r2SCAN+rVV10 run on hexagonal wurtzite Al0.67Sc0.33N(0001) slab between the Ti-terminated (111) surfaces of two TiN electrodes shorted together, 8 cation planes thick, ordered alloy with zigzag chains of the rarer cation, rock-salt TiN strained to fit the film, abrupt single-domain model, with 1 N removed and 1 O added for each outermost cation at its top interface, polarized toward the top interface (remark: not checked against measurements) finished: mean out-of-plane polar cation-anion offset in the bulk = 0.50 Å